Calculated properties

Calculations on a Cr-for-vanadium substitution in hexagonal VB2 (substitution level 1/8) with DFT (r2SCAN) yield a substitution energy of 1.60 eV. Calculations on a substitutional Bi atom (11-fold site) in hexagonal Ti (P6/mmm) (substitution level 1/36) with r2SCAN+rVV10 yield a substitution energy of 0.17 eV. Calculations on a Ba-for-Mg substitution in cubic MgO2 (Pa-3) (substitution level 1/16) with hybrid DFT (HSE06) yield a substitution energy of 1.89 eV. Calculations on a S-for-Br substitution in tetragonal KHBr2 (I4/mcm) (substitution level 1/16) with PET-OMat-S (machine-learned potential) yield a substitution energy of 1.71 eV. Calculations on a Na-for-Mg substitution in wurtzite MgSe (P63mc) (substitution level 1/18) with GAM yield a substitution energy of 1.46 eV. With SCAN, we obtain for a S-for-C substitution in tetragonal Hf2Ti2CN3 (P4/mmm) (substitution level 1/4) (remark: doubtful: it includes the strain energy of another functional's geometry) a substitution energy of 0.45 eV. With optB88-vdW, we obtain for Hf substituting for In in InGaS3 (P61) (1 in 6) (remark: doubtful: it includes the strain energy of another functional's geometry) a substitution energy of -1.63 eV. With DFT (LDA), we obtain for a Sr-for-K substitution in orthorhombic KHgC2N2I (Cmcm) (substitution level 1/6) (remark: doubtful: it includes the strain energy of another functional's geometry) a substitution energy of -0.75 eV. With PET-OMAD-S (machine-learned potential), we obtain for an Y-for-vanadium substitution in D022 VAl3 (substitution level 1/9) a substitution energy of 0.71 eV. Calculations on an Ag-for-Sn substitution in NiAs-type PtSn (P63/mmc) (substitution level 1/16) with DFT (r2SCAN) yield a substitution energy of 1.20 eV. Calculations on Ir substituting for Al in Ti3Al (P63/mmc) (1 in 6) with PET-OMAD-S (machine-learned potential) yield a substitution energy of -0.13 eV. Calculations on a La-for-Nb substitution in WC-type NbN (P-6m2) (substitution level 1/18) with DFT-PBEsol yield a substitution energy of 3.74 eV. Calculations on a Si-for-Se substitution (site 1 of 2) in monoclinic TaSe2 (Cm) (substitution level 1/24) with HSE06+D3(BJ) yield a substitution energy of 2.34 eV. With vdW-DF3-opt1, we obtain for a Sr-for-Ba substitution in tetragonal BaO (P42/mnm) (substitution level 1/16) (remark: doubtful: it includes the strain energy of another functional's geometry) a substitution energy of -0.30 eV. Calculations on a S-for-Se substitution (site 3 of 3) in trigonal SbSe (P-3m1) (substitution level 1/24) with MACE-MPA-0+D3(BJ) (machine-learned potential) yield a substitution energy of -0.02 eV. Calculations on a Br-for-Se substitution (site 2 of 3) in monoclinic Zn6S2Se3Te (Cm) (substitution level 1/9) with DFT-PBEsol (remark: doubtful) yield a substitution energy of 1.50 eV.